Calculated properties

r2SCAN on HSE06 geometries run on MgO, B_{Mg}, charge 0, spin 1/2, about C3v symmetry, nucleus: Mg with 6 O at 1.96 to 2.13 Å, 4.7 Å from the atom with the most spin, mean of 3 alike finished: quadrupole coupling eQVzz/h of ²⁵Mg = -9.03 MHz, net spin on the atom (in its Voronoi cell) = 0.004 electrons